Calculated properties

MgHfO3 [R3c], (0001) surface / r²SCAN (remark: may be polar) / surface energy σ 1.93 J/m^2
CuRuO4 [Cmmm], (311) slab / r²SCAN / surface energy σ 0.64 J/m^2
BaAg2Sn2 [I4/mmm], (101) slab / r²SCAN / surface energy σ 0.70 J/m^2
Cu2O [Pn-3m], (221) surface / r²SCAN / surface energy σ 0.86 J/m^2
ErAgTe2 [P3m1], (0001) slab / r²SCAN+rVV10 (remark: may be polar) / surface energy σ 0.45 J/m^2
silver sesquioxide [Fdd2], (130) slab / r²SCAN / surface energy σ 1.07 J/m^2
ordered Sc0.5Ga0.5N [Pmc21], (010) slab / r²SCAN / surface energy σ 1.64 J/m^2
Dy2Fe14Al3 [R-3m], (21-31) slab / r²SCAN / surface energy σ 1.95 J/m^2
CdHfO3 [Pnma], (100) surface / r²SCAN / surface energy σ 1.33 J/m^2
ScNbGe [P4/nmm], (001) surface / r²SCAN / surface energy σ 1.13 J/m^2
Ca4Bi2O9 [P-3c1], (10-14) surface / r²SCAN / surface energy σ 1.03 J/m^2
Ca2Zn7Ga [P-4m2], (112) slab / r²SCAN / surface energy σ 0.88 J/m^2
Hf3ZrO [P-1], (011) slab / r²SCAN / surface energy σ 2.16 J/m^2
LiScGeO4 [Pnma], (121) surface / r²SCAN+U / surface energy σ 1.17 J/m^2
YPb2 [Cmcm], (131) slab / r²SCAN / surface energy σ 0.67 J/m^2
Ba3Sr3As2N2 [P63/mmc], (21-30) surface / r²SCAN+rVV10 (remark: may be polar) / surface energy σ 0.74 J/m^2
SrPd2Ga2 [P4/nmm], (112) slab / r²SCAN / surface energy σ 0.93 J/m^2
Na3AlAs2 [Ibam], (010) slab / r²SCAN / surface energy σ 0.34 J/m^2
rubidium perrhenate [I41/a], (001) slab / r²SCAN+rVV10 / surface energy σ 0.27 J/m^2
Ba7Al4Ge9 [Fmm2], (131) slab / r²SCAN / surface energy σ 0.63 J/m^2
DyZn5 [P6/mmm], (11-20) surface / r²SCAN / surface energy σ 1.34 J/m^2
AgTe3 [Im-3m], (100) slab / r²SCAN / surface energy σ 0.20 J/m^2
Ba2Nb2O7 [P-1], (001) slab / r²SCAN / surface energy σ 0.41 J/m^2
Be2PbSiP4 [I-4], (100) surface / r²SCAN / surface energy σ 0.95 J/m^2
Ca9Bi3N2 [P-3m1], (01-12) slab / r²SCAN / surface energy σ 0.70 J/m^2
HfFeAl [Amm2], (001) slab / r²SCAN / surface energy σ 2.23 J/m^2
Ag2GaAlTe4 [I-4], (121) slab / r²SCAN+rVV10 / surface energy σ 0.52 J/m^2
NaSrTa2O6F [Imma], (010) surface / r²SCAN / surface energy σ 1.34 J/m^2
TaAl [P4/mmm], (110) slab / r²SCAN / surface energy σ 2.24 J/m^2
ordered AlSb0.5As0.5 [P-4m2], (112) slab / r²SCAN / surface energy σ 0.69 J/m^2
MnPd12Bi3 [Im-3m], (211) slab / r²SCAN / surface energy σ 1.27 J/m^2
SrPd2Zn2 [I4/mmm], (114) slab / r²SCAN / surface energy σ 0.91 J/m^2